- NbW (space group No. 35): HLE17 density of electronic states g(E) within roughly 0.2 eV on either side of the Fermi level 0.649 states/eV per atom
- ZrTiAs (space group No. 139): HSE06 average volume per atom 17.5 Å³/atom
- HgGeSb$_2$ (space group No. 166): LDA density of electronic states g(E) within roughly 0.2 eV on either side of the Fermi level 0.485 states/eV per atom, average electron speed at the Fermi level 10.41 10⁵ m/s
- LaNi4In (space group F-43m): GGA-PBEsol isotropic Poisson ratio (VRH) 0.352, longitudinal wave velocity of the polycrystalline aggregate 4.641 km s⁻¹, transverse elastic wave velocity in the polycrystal 2.218 km s⁻¹, Debye temperature Θ$_D$ from the average sound velocity 302.3 K